{"compound": "MnNi2Ge2", "space_group": "Cmcm", "system": "-2% biaxial strain in the (100) plane", "method": "DFT-PBE", "remark": "doubtful", "volume [Å³ per atom]": 13.5}
{"compound": "PbSi4CGe4", "space_group": "Imm2", "method": "PET-MAD-S 1.6 (machine-learned potential)", "volume [Å³ per atom]": 20.6}